Computed values

With r2SCAN, we obtain for the (130) face of Lu3SnSe2 in #71 a surface energy of 0.6 J/m².
With r2SCAN, we obtain for the (001) face of Ca6La6ScGa6Al6Hf6SbO48 in #1 a surface energy of 1.4 J/m².